According to rev-vdW-DF2, GeSnO₂ in P4mm, No. 99 has a lowest optical phonon at the zone centre (negative if imaginary) of 70.31 cm⁻¹.
According to PBE+U, Nb₂PbMn₂O₉ in Cmc2₁, No. 36 has a largest spin moment on one atom of 3.960 μB.